DFT results

formula & symmetry & system & method & result & measured \\
\hline
cubic manganese hexafluorozirconate & #225 & -0.5% biaxial strain in the (001) plane & DFT-HSE06 & density 3.098 g/cm³; mean distance to the nearest neighbour 2.018 Å; shortest distance from F to its first shell of neighbours 2.005 Å; longest distance from F to its first shell of neighbours 2.126 Å; strain normal to the (001) plane 0.174 % & unstrained MnZrF6 (cubic, ordered ReO3 type, Fm-3m): density = 3.177 g/cm³ (X-ray density) \\
Mg$_{3}$Cd & #221 & - & DFT-r2SCAN & density 3.562 g/cm³; mean distance to the nearest neighbour 3.126 Å; lattice constant a 4.421 Å; mean distance from the Mg site to its 12 nearest neighbours 3.126 Å & - \\
NaO & P63/mmc & - & DFT-r2SCAN & density 2.654 g/cm³; mean distance to the nearest neighbour 1.963 Å; lattice constant a 3.680 Å; lattice constant c 8.321 Å; mean distance from the Na site to its 6 nearest neighbours 2.378 Å & NaO (hexagonal, P-62m): density = 2.55 g/cm³ \\
Nb$_{8}$Mn & #139 & - & DFT-r2SCAN & density 8.583 g/cm³; mean distance to the nearest neighbour 2.757 Å; lattice constant a 9.765 Å; lattice constant c 3.239 Å; mean distance from the Mn site to its 8 nearest neighbours 2.722 Å & - \\
PtI$_{2}$Br$_{2}$ & #10 & - & rVV10 & density 6.662 g/cm³; mean distance to the nearest neighbour 2.660 Å; lattice constant a 5.732 Å; lattice constant b 3.883 Å; lattice constant c 6.817 Å; β of the conventional cell 90.86 ° & - \\
AuIn$_{2}$ & #166 & - & DFT-PBEsol & density 10.06 g/cm³; mean distance to the nearest neighbour 2.823 Å; lattice constant a 3.592 Å; lattice constant c 18.90 Å; mean distance from the Au site to its 12 nearest neighbours 3.208 Å & AuIn2 (Fm-3m): density = 10.3 g/cm³ \\
Zr$_{2}$FeRh & #65 & - & DFT-r2SCAN & density 8.328 g/cm³; mean distance to the nearest neighbour 2.790 Å; mean distance from Fe to its 8 nearest neighbours 2.774 Å & - \\
Ba$_{3}$PbZr$_{2}$O$_{9}$ & #164 & - & DFT-HSE06 & density 6.996 g/cm³; mean distance to the nearest neighbour 2.267 Å; lattice constant a 5.958 Å; lattice constant c 7.300 Å; mean distance from the Pb site to its 6 nearest neighbours 2.145 Å & - \\
Y3AuCu2 & P4/mmm & - & DFT-r2SCAN & density 7.578 g/cm³; mean distance to the nearest neighbour 3.026 Å; lattice constant a 3.515 Å; lattice constant c 10.48 Å; mean distance from the Au site to its 8 nearest neighbours 3.083 Å & - \\
HgMg$_{3}$S$_{2}$Se$_{2}$ & #25 & - & DFT-r2SCAN & density 4.080 g/cm³; mean distance to the nearest neighbour 2.505 Å; lattice constant a 4.159 Å; lattice constant b 4.169 Å; lattice constant c 11.63 Å; mean distance from the Mg site to its 4 nearest neighbours 2.517 Å & - \\
InGa2Al3P6 & P3m1 & - & DFT-r2SCAN & density 3.388 g/cm³; mean distance to the nearest neighbour 2.384 Å; lattice constant a 3.905 Å; lattice constant c 19.34 Å; mean distance from the P site to its first shell of neighbours 2.395 Å & - \\
Ba2SrPbTe4 & P2/m & - & DFT-r2SCAN & density 5.587 g/cm³; mean distance to the nearest neighbour 3.385 Å; lattice constant a 8.376 Å; lattice constant b 4.841 Å; lattice constant c 8.395 Å; β of the conventional cell 109.5 ° & - \\
Mg5SSeTe3 & R3m & - & DFT-r2SCAN & density 3.425 g/cm³; mean distance to the nearest neighbour 2.625 Å; lattice constant a 4.377 Å; lattice constant c 53.93 Å; mean distance from the Mg site to its 4 nearest neighbours 2.691 Å & - \\
Zr2TiPd3Zn6 & Imm2 & - & DFT-r2SCAN & density 8.386 g/cm³; mean distance to the nearest neighbour 2.656 Å; lattice constant a 4.433 Å; lattice constant b 13.32 Å; lattice constant c 6.319 Å; mean distance from Ti to its 8 nearest neighbours 2.622 Å & - \\
AgPtNiZn & #119 & - & DFT-r2SCAN & density 12.63 g/cm³; mean distance to the nearest neighbour 2.707 Å; lattice constant a 3.831 Å; lattice constant c 7.651 Å; mean distance from the Ag site to its 12 nearest neighbours 2.708 Å & - \\
TiW$_{2}$ & #227 & - & DFT-r2SCAN & density 13.40 g/cm³; mean distance to the nearest neighbour 2.782 Å; lattice constant a 7.440 Å; shortest distance from W to another atom 2.630 Å & - \\